Task: estimate the r2SCAN+rVV10//rev-vdW-DF2 result for the cleavage of one H atom from adsorbed CHNH2 to form CHNH* and H* on the Sc/Si termination of ScSi(010) (axes chosen so that c < a < b) (remark: not checked against measurements).
Answer: reaction energy relative to isolated adsorbed species, without coadsorbate interactions -0.80 eV

Task: estimate the r2SCAN+rVV10//rev-vdW-DF2 result for the HF* + O* -> OH* + F* step on the Ir(211) slab (remark: not checked against measurements).
Answer: reaction energy relative to isolated adsorbed species, without coadsorbate interactions -0.73 eV

Task: estimate the optB88-vdW//rev-vdW-DF2 result for the reaction C2H4* → 2 CH2* on Mo(321) (remark: not checked against measurements).
Answer: reaction energy relative to isolated adsorbed species, without coadsorbate interactions 0.07 eV

Q: What does rev-vdW-DF2 give for the reaction CF2C(O)O* → CFC(O)O* + F* on Rh(211) (remark: not checked against measurements)?
A: The reaction energy relative to isolated adsorbed species, without coadsorbate interactions is -0.63 eV.

Task: estimate the r2SCAN+rVV10//rev-vdW-DF2 result for C2H5(a) → CH3CH(a) + H(a) on the W(110) facet (remark: not checked against measurements).
Answer: reaction energy relative to isolated adsorbed species, without coadsorbate interactions -0.58 eV

Task: estimate the rev-vdW-DF2 result for the reaction Ta(NH3)F5* → Ta(NH3)F4* + F* on N-terminated ε-TaN(10-11) (remark: this method puts whole depositions too far uphill).
Answer: reaction energy relative to isolated adsorbed species, without coadsorbate interactions -0.97 eV

Task: estimate the rev-vdW-DF2 result for SiHCl* → SiCl* + H* on the Si-terminated (10-11) surface of hexagonal MoSi2 (remark: not checked against measurements).
Answer: reaction energy relative to isolated adsorbed species, without coadsorbate interactions -0.48 eV

Q: What does optB88-vdW//rev-vdW-DF2 give for the NiSi(010) surface step CH3CH2CHC(ad) → CH3CHCHC(ad) + H(ad) (Ni/Si-terminated, cell edges b < a < c) (remark: not checked against measurements)?
A: The reaction energy relative to isolated adsorbed species, without coadsorbate interactions is -0.21 eV.

Q: What does rev-vdW-DF2//r2SCAN+rVV10 give for the reaction Ru(tmm)(CO)3 → Ru(tmm)(CO)2* + CO* (Ru(tmm)(CO)3 = tricarbonyl(trimethylenemethane)ruthenium) at a full inhibitor layer of thiophene (bound by thiophene → C4H4S*; 2.5 per nm²), less one molecule per cell, on bare Ru(0001) (1.57 nm² cell) (remark: not checked against measurements; the inhibitors move aside, over an unknown barrier)?
A: The reaction energy from the separated reactants to the adsorbed products is -1.90 eV.

Q: What does RPBE//r2SCAN+rVV10 give for the etch step *AuCl + *Cl → AuCl2(g) (the Au is an adatom, and takes Cl from the terrace) on Au(111) with 0.9 Cl per nm² on its terrace (1.16 nm² cell) (remark: not checked against measurements; the open-shell product is less sure)?
A: The energy of reaction with the products at infinite separation is 0.51 eV and the E_des(product) is 1.26 eV.

Q: What does r2SCAN+rVV10//rev-vdW-DF2 give for the reaction SiCH3* → CH3* + Si* on Si-terminated PtSi(011) (axes b < a < c) (remark: not checked against measurements)?
A: The reaction energy relative to isolated adsorbed species, without coadsorbate interactions is -0.52 eV.

Q: What does r2SCAN+rVV10//rev-vdW-DF2 give for HBr(a) → Br(a) + H(a) on the Si-terminated (111) face of the C54 polymorph of TiSi2 (remark: not checked against measurements)?
A: The reaction energy relative to isolated adsorbed species, without coadsorbate interactions is -1.27 eV.